Computed values

The (100) surface of Co3Cu4 (I4mm) (6.2 Å film) was studied in GGA-PBEsol, where its surface energy equals 2.3 J/m². monoclinic gadolinium scandium oxide (P21/m) was studied in GGA-PBEsol (remark: doubtful), where its m_e* equals 8.55 m_e.